Simulation summary

Formula & Space group & Theory & Remark & Enthalpy of mixing ΔH$_{mix}$ from the Fm$\bar{3}$m end members TiN and CrN [meV/atom] \\
\hline
CrTiN$_2$ & P4/mmm, no. 123 & DFT-LDA & doubtful: the cell and its end members may not have kept one structure & 0.744 \\
CrTi$_3$N$_4$ & Pm$\bar{3}$m, no. 221 & HSE06 hybrid DFT & doubtful: the cell and its end members may not have kept one structure & 3.826 \\